Calculated properties

According to r2SCAN+rVV10, bulk tetragonal (P42/nmc) Hf0.5Zr0.5O2 (ordered alloy, clamped to the polar phase's lattice in its (100) plane, pseudocubic indices, fourfold axis in the plane along the polar phase's long axis) (remark: not checked against measurements) has an energy relative to the polar phase at that lattice of 63 meV per formula unit.